Calculated properties

Compound; System; Functional; Remark; Si–H separation at charge state 0 [Å]; Harmonic Si–H stretching wavenumber in charge state 0 [1/cm]; Anharmonically corrected Si-H stretching frequency, q = 0 [1/cm]; Harmonic Si-D stretching-mode wavenumber in the 0 charge state [1/cm]; Anharmonic Si-D stretch wavenumber at charge state 0 [1/cm]
Si dangling bond (backed by two Si and one O) with added H near the interface of SiO2 on Si0.75Ge0.25(001) strained to Si; 0.8 Å from interface 2 on the Si₀.₇₅Ge₀.₂₅ side; r2SCAN; "one site in one model; this method missed its lab check"; 1.465; 2342; 2285; 1685; 1655